## GeSiO₄ [P321], -1.6% biaxial strain in the (0001) plane
r²SCAN results
calculated smallest direct gap: 4.697 eV